Calculations on Sc₁₅PdGe₃₂ [Cm] with DFT (r2SCAN) yield a volumetric mass density of 5.85 g/cc, a decomposition energy ΔEd (compound minus competing phases) of 61 meV/atom, an atomization energy per atom of 4.45 eV/atom and a total DOS at the Fermi energy of 0.38 per eV per atom.